Crystal  Space group  Case  Method  Remark  Result
Hf2ZrSnS8  Pm  two-dimensional crystal, 2-layer-thick film  rev-vdW-DF2  -  harmonic mean of the directional hole effective masses 0.353 m₀
Cs2H4AsPO8  C2  -  r²SCAN  doubtful  harmonic mean of the directional hole effective masses 5.729 m₀
LaBiO4  C2/c  -  DFT-LDA  -  harmonic mean of the directional hole effective masses 2.345 m₀
K2Po  Fm-3m  -  TASK  doubtful  harmonic mean of the directional hole effective masses 3.680 m₀
Sn3ZnO4  Amm2  -  r2SCAN+D3(BJ)  -  harmonic mean of the directional hole effective masses 0.744 m₀
Sr2MgP2  Cmc2_1  -  GGA-PBEsol  -  harmonic mean of the directional hole effective masses 0.554 m₀; G_VRH 29.88 GPa; VRH-averaged elastic modulus E 74.05 GPa; maximum phonon frequency at Γ (simulation cell) 327.4 cm⁻¹; ν_H 0.239; polycrystalline P-wave velocity 5.128 km s⁻¹
AlVO4  Fd-3m  -  TM  -  harmonic mean of the directional hole effective masses 1.407 m₀
MgCdZn3Te5  Imm2  -  r²SCAN  -  harmonic mean of the directional hole effective masses 0.315 m₀